Calculated properties

| Formula | System | Functional | Remark | Result |
|---|---|---|---|---|
| Pca2_1 ZrO₂ (001) slab in vacuum (6 cation layers) | spontaneous polarization along c, positive termination takes up 1 OH⁻ and negative termination 1 H⁺, both per 27 Å² | r2SCAN on r2SCAN+rVV10 geometries | not checked against measurements; rough, as the bare film leaves this phase | reaction energy relative to the bare film per pair of charges added to the surfaces, with uptake of H₂O (negative if favorable) -0.649 eV |
| Pca2_1 Hf₀.₅Zr₀.₅O₂ (101) slab in vacuum (8 cation layers) | c polar axis, Hf and Zr ordered in alternate planes, 1 O²⁻ adions on the positive face and 1 O²⁻ vacancies on the negative face per 37 Å² cell | HSE06 on r2SCAN+rVV10 geometries | not checked against measurements; includes the effect of the field from its faces' net charge; the bare film is only metastable; it may have no barrier to the lower form; only metastable | formation energy per surface charge pair, referenced to the bare film (negative values are favorable) 0.877 eV |